DFT-HSE06 gives Pb6Te3SeS2 (Pmmm) (remark: doubtful: the cell and its end members may not have kept one structure) a ΔE_mix vs. Pmmm Pb2TeSe and Pmmm Pb2TeS of 7.374 meV/atom.